zinc tungsten oxide (Zn2WO4) [C2/c] was studied in r2SCAN+U, where its net magnetization equals 0.0 μB per atom.
Within DFT (r2SCAN), niobium oxide (Nb2O5) [Pmmn] is found to have a net magnetization of 0.0 μB per atom.